DFT results

With HSE06, we obtain for InCu3 (space group P63/mmc) (remark: doubtful: it includes the strain energy of another functional's geometry) an E_form of -0.04 eV per atom.

With r2SCAN, we obtain for wurtzite AlSb a cell parameter a of 4.359 Å, a lattice constant c of 7.184 Å, a mass density of 4.179 g/cm3, a mean NN distance of 2.675 Å, a shortest Al nearest-neighbour distance of 2.675 Å and a distance from aluminum to the furthest atom in its first coordination sphere of 2.686 Å. Experiment gives AlSb (F-43m) a density of 4218 kg/m³ (298 K).

With r2SCAN+SOC, we obtain for AlIn2N2Sb (space group P3m1) (remark: doubtful) a density of states within about 0.4 eV of the Fermi energy of 0.151 states/eV per atom.

Calculations on AlGaNP (space group R3m) with r2SCAN yield a V/N of 15.5 Å³/atom.